Computed values

formula & space group & case & method & remark & mean electron mass [m_e] \\
\hline
Na$_{2}$SSe & P6$_{3}$mc & - & r2SCAN & - & 0.42 \\
C$_{4}$Ge$_{3}$Si & Amm2 & - & GFN1-xTB (tight binding) & - & 0.33 \\
Ba3Sr3Sn2Te8 & Pm & - & r2SCAN & - & 0.59 \\
Ca$_{3}$Ge$_{2}$S$_{8}$Sr & C2 & - & LDA & - & 0.59 \\
KNa2VO4 & I-42m & - & vdW-DF-cx & - & 2.13 \\
La3LuO4Bi4S8 & I4mm & - & r²SCAN+D3(BJ) & - & 0.23 \\
AsB$_{8}$P$_{6}$Sb & Amm2 & - & PBEsol+D3(BJ) & - & 0.30 \\
AsO$_{8}$VY$_{2}$ & I$\bar{4}$m2 & - & r2SCAN & - & 2.19 \\
ZrSe$_{2}$ (zirconium(IV) selenide) & P6$_{3}$mc & - & TASK & - & 0.64 \\
Mn$_{2}$O$_{8}$SSe & Amm2 & - & LDA & - & 1.27 \\
ThOHCl & R-3m & sheet, 2 layers & rVV10 & doubtful & 3.44 \\
GeH$_{3}$In$_{3}$Sn$_{2}$Sr$_{3}$ & R3 & - & r2SCAN & - & 0.26 \\
I$_{6}$Mg$_{2}$Mn & P$\bar{3}$1m & - & HISS & - & 0.64 \\
LiN$_{3}$ (lithium azide) & C2/m & - & r2SCAN & - & 1.38 \\
Ga$_{2}$Mg$_{2}$S$_{5}$ & P$\bar{3}$m1 & - & TASK & - & 0.30 \\
CdZn4Se4Te & Imm2 & - & r2SCAN & - & 0.11 \\